[r²SCAN] TiZrSbP (P6_3mc): cell volume per atom = 20 Å³/atom
[r²SCAN+rVV10] Na2SrZrCl8 (P2/m): cell volume per atom = 27 Å³/atom
[r²SCAN] Ba5Pt2Au2 intermetallic (Cmce): Fermi-level density of states g(EF) in the presence of SOC = 0.50 per eV per atom
[HSE] strontium lanthanum tungsten oxide Sr2LaWO6 (P-1): maximum absolute local magnetic moment on W (atomic-sphere integration) = 0.86 Bohr magnetons
[r²SCAN+rVV10] UGeSe4 (P2/m): mh* (∥ c) = 0.61 mₑ, effective mass of holes in the b direction = 2.0 mₑ, effective hole mass parallel to a = 9.7 mₑ
[HSE] CsRbAuF6 (Cm): calculated direct gap Eg^dir = 2.62 eV, bandgap calculated with spin–orbit coupling (SOC) = 2.58 eV
[r²SCAN+rVV10] SnCs2I5Br (I4mm): closest Sn–Br contact distance = 2.65 Å, closest Sn–I contact distance = 2.87 Å, closest Cs–I contact distance = 4.05 Å
[r²SCAN+rVV10] Gd2Te3 (Pnma): E_form = -1.6 eV per atom